DFT results

| compound | symmetry | case | theory | calculated band gap [eV] |
|---|---|---|---|---|
| RhCrV2Ta2 | #8 | - | r2SCAN+rVV10 | 0.00 |
| ordered Hf0.25Zr0.5Ti0.25O2 | #21 | -1.5% (010) biaxial strain | hybrid DFT (HSE06) | 4.75 |